compound & symmetry & system & functional & remark & result \\
\hline
intermetallic FePd3Ni4 & #71 & - & EAM (force field) & - & shear modulus (Hill average) 49.90 GPa; Young's modulus (Hill average) 135.0 GPa; Poisson's ratio (Hill average) 0.353; longitudinal speed of sound in a polycrystal 4.689 km/s; transverse speed of sound in a polycrystal 2.235 km/s; elastic Debye temperature 321.0 K \\
intermetallic Y2Au4In3 & #164 & - & PET-OMat-S (machine-learned potential) & - & shear modulus (Hill average) 17.33 GPa; Young's modulus (Hill average) 48.21 GPa; elastic constant C11 113.3 GPa; elastic constant C12 63.28 GPa; elastic constant C13 57.15 GPa; elastic constant C33 89.42 GPa \\
intermetallic MnNi12Ag3 & #123 & - & PET-OMat-S (machine-learned potential) & - & shear modulus (Hill average) 69.60 GPa; Young's modulus (Hill average) 183.0 GPa; elastic constant C11 218.2 GPa; elastic constant C12 140.0 GPa; elastic constant C13 136.5 GPa; elastic constant C33 217.6 GPa \\
HfCuSi2 (hafnium copper silicide) & #129 & - & SevenNet-l3i5 (machine-learned potential) & - & shear modulus (Hill average) 67.79 GPa; Young's modulus (Hill average) 175.8 GPa; elastic constant C11 221.0 GPa; elastic constant C12 125.0 GPa; elastic constant C13 105.2 GPa; elastic constant C33 191.3 GPa \\
intermetallic Ba2RhPdSn4 & #38 & - & PET-OMat-S (machine-learned potential) & - & shear modulus (Hill average) 17.92 GPa; Young's modulus (Hill average) 47.94 GPa; Poisson's ratio (Hill average) 0.337; longitudinal speed of sound in a polycrystal 3.200 km/s; transverse speed of sound in a polycrystal 1.585 km/s; elastic Debye temperature 174.6 K \\
SrPtAu4 & P-6m2 & - & SevenNet-l3i5 (machine-learned potential) & - & shear modulus (Hill average) 30.31 GPa; Young's modulus (Hill average) 82.94 GPa; elastic constant C11 129.6 GPa; elastic constant C12 76.45 GPa; elastic constant C13 91.95 GPa; elastic constant C33 190.2 GPa \\
SbGaO3 & #62 & - & PET-OMat-S (machine-learned potential) & - & shear modulus (Hill average) 65.04 GPa; Young's modulus (Hill average) 169.9 GPa; Poisson's ratio (Hill average) 0.306; longitudinal speed of sound in a polycrystal 5.878 km/s; transverse speed of sound in a polycrystal 3.108 km/s; elastic Debye temperature 454.2 K \\
intermetallic Co2NiCuAl4 & #25 & - & MACE-MPA-0 (machine-learned potential) & - & shear modulus (Hill average) 76.29 GPa; Young's modulus (Hill average) 199.1 GPa; Poisson's ratio (Hill average) 0.305; longitudinal speed of sound in a polycrystal 6.723 km/s; transverse speed of sound in a polycrystal 3.563 km/s; elastic Debye temperature 517.6 K \\
TeBiCl & #156 & - & PBEsol+D3 & doubtful: it relaxed to a cell whose proportions differ from the given one's by over 8% & shear modulus (Hill average) 18.29 GPa; Young's modulus (Hill average) 46.92 GPa; elastic constant C11 72.28 GPa; elastic constant C12 21.97 GPa; elastic constant C13 27.15 GPa \\
CdB2O4 & #66 & - & MACE-MPA-0 (machine-learned potential) & - & shear modulus (Hill average) 53.99 GPa; Young's modulus (Hill average) 140.4 GPa; Poisson's ratio (Hill average) 0.300; longitudinal speed of sound in a polycrystal 6.277 km/s; transverse speed of sound in a polycrystal 3.353 km/s; elastic Debye temperature 521.4 K \\
TlCuSe & P63/mmc & - & r2SCAN & - & shear modulus (Hill average) 20.93 GPa; Young's modulus (Hill average) 54.80 GPa; elastic constant C11 100.5 GPa; elastic constant C12 52.50 GPa; elastic constant C13 25.98 GPa; elastic constant C33 54.43 GPa \\
Mg3Cd2HgTe6 (magnesium cadmium mercury telluride) & #8 & - & PET-MAD-S 1.6 (machine-learned potential) & - & shear modulus (Hill average) 12.42 GPa; Young's modulus (Hill average) 33.49 GPa; Poisson's ratio (Hill average) 0.348; longitudinal speed of sound in a polycrystal 3.244 km/s; transverse speed of sound in a polycrystal 1.567 km/s; elastic Debye temperature 161.0 K \\
Ga4B3N7 & #160 & - & PET-OMat-S (machine-learned potential) & - & shear modulus (Hill average) 91.47 GPa; Young's modulus (Hill average) 240.4 GPa; elastic constant C11 297.8 GPa; elastic constant C12 201.8 GPa; elastic constant C13 96.86 GPa; elastic constant C33 578.0 GPa \\
intermetallic Pt4PdCo7 & #2 & - & EAM (force field) & - & shear modulus (Hill average) 57.82 GPa; Young's modulus (Hill average) 159.3 GPa; Poisson's ratio (Hill average) 0.377; longitudinal speed of sound in a polycrystal 4.529 km/s; transverse speed of sound in a polycrystal 2.012 km/s; elastic Debye temperature 290.6 K \\
TiTaCo4Ni2 & Pmm2 & - & PBEsol & - & shear modulus (Hill average) 116.4 GPa; Young's modulus (Hill average) 299.6 GPa; Poisson's ratio (Hill average) 0.287; longitudinal speed of sound in a polycrystal 6.068 km/s; transverse speed of sound in a polycrystal 3.318 km/s; elastic Debye temperature 489.1 K \\
TiMo5Ge2 (titanium molybdenum germanide) & #115 & - & SevenNet-0 (machine-learned potential) & - & shear modulus (Hill average) 75.93 GPa; Young's modulus (Hill average) 204.7 GPa; elastic constant C11 385.8 GPa; elastic constant C12 140.1 GPa; elastic constant C13 147.4 GPa; elastic constant C33 378.6 GPa \\
Y2Fe3RuGe4 (yttrium iron ruthenium germanide) & #21 & - & MACE-MPA-0 (machine-learned potential) & - & shear modulus (Hill average) 37.66 GPa; Young's modulus (Hill average) 99.85 GPa; Poisson's ratio (Hill average) 0.326; longitudinal speed of sound in a polycrystal 4.439 km/s; transverse speed of sound in a polycrystal 2.257 km/s; elastic Debye temperature 295.5 K \\
AuZn5 & P-62m & - & PET-OMat-S (machine-learned potential) & - & shear modulus (Hill average) 22.84 GPa; Young's modulus (Hill average) 62.25 GPa; elastic constant C11 147.5 GPa; elastic constant C12 70.47 GPa; elastic constant C13 77.18 GPa; elastic constant C33 66.40 GPa \\
Cs2FeF5 (cesium iron fluoride) & #123 & - & PET-OMat-S (machine-learned potential) & - & shear modulus (Hill average) 11.38 GPa; Young's modulus (Hill average) 28.88 GPa; highest zone-centre vibration of the computed cell 491.3 cm⁻¹; Poisson's ratio (Hill average) 0.269; longitudinal speed of sound in a polycrystal 3.093 km/s; transverse speed of sound in a polycrystal 1.739 km/s \\
Sc4AsTeSeS & Imma & Imma order with 100% unlike pairs & MACE-MPA-0 (machine-learned potential) & - & shear modulus (Hill average) 50.44 GPa; Young's modulus (Hill average) 124.1 GPa; highest zone-centre vibration of the computed cell 319.9 cm⁻¹; energy relative to the P2/m order 4.781 meV/atom; Poisson's ratio (Hill average) 0.230; longitudinal speed of sound in a polycrystal 5.418 km/s \\
Ga2ZnIr2Co2Ni & #99 & - & MACE-MPA-0 (machine-learned potential) & - & shear modulus (Hill average) 73.93 GPa; Young's modulus (Hill average) 196.6 GPa; elastic constant C11 324.1 GPa; elastic constant C12 91.65 GPa; elastic constant C13 162.6 GPa; elastic constant C33 245.5 GPa \\
intermetallic VNi7 & #187 & lattice parameters set to HfNi7 values & PBEsol & - & shear modulus (Hill average) 68.58 GPa; Young's modulus (Hill average) 179.5 GPa; elastic constant C11 258.2 GPa; elastic constant C12 110.4 GPa; elastic constant C13 93.93 GPa; elastic constant C33 295.7 GPa \\
LiHg2TlO4 (lithium mercury thallium oxide) & #121 & - & SevenNet-0+D3(BJ) (machine-learned potential) & doubtful: the cell is unstable against strain in DFT & shear modulus (Hill average) 13.91 GPa; Young's modulus (Hill average) 39.21 GPa; elastic constant C11 78.88 GPa; elastic constant C12 66.44 GPa; elastic constant C13 67.30 GPa; elastic constant C33 87.65 GPa \\
ordered Mg0.5Cd0.5Se & #38 & lattice parameters set to MgCdTe2 values & PET-MAD-S 1.6 (machine-learned potential) & - & shear modulus (Hill average) 6.29 GPa; Young's modulus (Hill average) 15.87 GPa; Poisson's ratio (Hill average) 0.261; longitudinal speed of sound in a polycrystal 2.353 km/s; transverse speed of sound in a polycrystal 1.339 km/s; elastic Debye temperature 135.7 K \\
Ti3MoSe6 (titanium molybdenum selenide) & #148 & - & SevenNet-l3i5 (machine-learned potential) & - & shear modulus (Hill average) 38.27 GPa; Young's modulus (Hill average) 96.20 GPa; elastic constant C11 104.0 GPa; elastic constant C12 40.59 GPa; elastic constant C13 47.79 GPa; elastic constant C33 114.9 GPa \\
RuPt4NiSi4 (ruthenium platinum nickel silicide) & #38 & lattice parameters set to RuPt4NiGe4 values & PET-OMat-S (machine-learned potential) & - & shear modulus (Hill average) 45.07 GPa; Young's modulus (Hill average) 120.5 GPa; Poisson's ratio (Hill average) 0.337; longitudinal speed of sound in a polycrystal 4.067 km/s; transverse speed of sound in a polycrystal 2.018 km/s; elastic Debye temperature 268.8 K \\
GdCu2Ge2 & I4/mmm & - & PET-OMat-S (machine-learned potential) & - & shear modulus (Hill average) 51.65 GPa; Young's modulus (Hill average) 131.4 GPa; elastic constant C11 168.6 GPa; elastic constant C12 40.78 GPa; elastic constant C13 72.51 GPa; elastic constant C33 156.8 GPa \\
Y2Ag5Si2 (yttrium silver silicide) & #123 & - & SevenNet-l3i5 (machine-learned potential) & - & shear modulus (Hill average) 22.90 GPa; Young's modulus (Hill average) 62.91 GPa; elastic constant C11 112.6 GPa; elastic constant C12 83.19 GPa; elastic constant C13 65.12 GPa; elastic constant C33 100.2 GPa \\
intermetallic Au2In & #62 & - & PET-OMat-S (machine-learned potential) & - & shear modulus (Hill average) 14.16 GPa; Young's modulus (Hill average) 39.74 GPa; Poisson's ratio (Hill average) 0.403; longitudinal speed of sound in a polycrystal 2.483 km/s; transverse speed of sound in a polycrystal 1.002 km/s; elastic Debye temperature 124.5 K \\
Hf2Si5C7 & #160 & - & PET-OMat-S (machine-learned potential) & - & shear modulus (Hill average) 68.53 GPa; Young's modulus (Hill average) 182.0 GPa; elastic constant C11 347.0 GPa; elastic constant C12 90.99 GPa; elastic constant C13 74.85 GPa; elastic constant C33 410.7 GPa \\
Xe & Fm-3m & - & rVV10 & - & shear modulus (Hill average) 3.07 GPa; Young's modulus (Hill average) 7.85 GPa; elastic constant C11 8.24 GPa; elastic constant C12 4.83 GPa; elastic constant C44 4.54 GPa \\
intermetallic FePt6Hg & #123 & - & SevenNet-l3i5 (machine-learned potential) & - & shear modulus (Hill average) 66.26 GPa; Young's modulus (Hill average) 181.7 GPa; elastic constant C11 290.7 GPa; elastic constant C12 205.0 GPa; elastic constant C13 205.8 GPa; elastic constant C33 298.5 GPa \\